Simulation summary

Calculations on TiNbGe (space group I4/mmm) (on the lattice of TiVGe) with r²SCAN yield an average nearest-neighbor distance ⟨d_NN⟩ of 2.507 Å and an average distance from the Nb site to its 8 nearest neighbors of 2.620 Å.
Calculations on BaSrCu2Sb2 (space group Imm2) with GGA-PBEsol yield a volume of 27 Å³ per atom.
With PBEsol+DMFT, we obtain for HfFeCoGa (space group F-43m) a calculated band gap of 0.0 eV.
With HSE06+D3, we obtain for ordered HgBr1.5I0.5 (space group Cm) (at 2 GPa) a calculated band gap of 2.5 eV.